Simulation summary

[PBEsol ΔSCF on r2SCAN geometries] monoclinic HfO2 [P21/c], Si on Hf's site next to Ta on Hf's site, charge +1, atom: Ta with 7 O at 1.96 to 2.24 Å, part of the defect (remark: such values missed their lab check, which had only other elements; the frozen core may make Ta's shifts 10 to 20% too large): Ta 4f core-level shift with respect to Ta_Hf in the +1 charge state = -0.35 eV